an O vacancy with added N near the interface of orthorhombic Hf0.5Zr0.5O2(100) on amorphous SiO2, 0.3 Å into the orthorhombic Hf0.5Zr0.5O2 from interface 1; HSE06 hybrid DFT (remark: one site in one model; shallow levels aren't counted; the passivant doesn't stay bonded at the defect; includes a wider rearrangement of the stack; a more oxidized form may be more stable; its depth differs with its charge); equilibrium defect charge state for E<sub>F</sub> at the orthorhombic Hf<sub>0.5</sub>Zr<sub>0.5</sub>O<sub>2</sub> VBM 5 e
single oxygen vacancy near the interface between (100)-oriented orthorhombic Hf<sub>0.5</sub>Zr<sub>0.5</sub>O<sub>2</sub> and the amorphous Al<sub>2</sub>O<sub>3</sub> beneath it, o-Hf<sub>0.5</sub>Zr<sub>0.5</sub>O<sub>2</sub>, 2.1 Å from interface 2, 1×Hf + 2×Zr coordination; r2SCAN meta-GGA (remark: one site in one model; shallow levels aren't counted); equilibrium defect charge state for E<sub>F</sub> at the orthorhombic Hf<sub>0.5</sub>Zr<sub>0.5</sub>O<sub>2</sub> VBM 2 e; favoured charge state with the Fermi level at the conduction band edge of orthorhombic Hf<sub>0.5</sub>Zr<sub>0.5</sub>O<sub>2</sub> -2 e